Calculated properties

We ran PBE on a neutral missing O atom (site 4 of 4) in monoclinic K6Si2O7 [No. 14] (30-atom supercell) and found that its theoretical widest band gap in the vicinity of the Fermi level is 2.126 eV and its theoretical HOMO-LUMO gap is 2.126 eV.
When rhombohedral InAlS3 [No. 161] is calculated with PBEsol, the theoretical widest band gap in the vicinity of the Fermi level is 1.487 eV and the theoretical HOMO-LUMO gap is 1.487 eV.
We ran PBE0 on a neutral Ga-on-P antisite (site 5 of 5) in orthorhombic Ga4Al2P5As [No. 25] (48-atom supercell) (remark: doubtful: the moment doesn't fit the electron count, so bands are partly filled on this k-mesh) and found that its theoretical widest band gap in the vicinity of the Fermi level is 0.725 eV, its theoretical HOMO-LUMO gap is 0.000 eV, its net spin magnetic moment per cell is 1 μB and its maximum site-projected spin moment is 0.118 μB.
We ran PW91 on B substituting for Zn (site 2 of 3) in Cd2Zn3S5 [Cm] (1 in 9) and found that its theoretical widest band gap in the vicinity of the Fermi level is 1.134 eV and its theoretical HOMO-LUMO gap is 0.000 eV.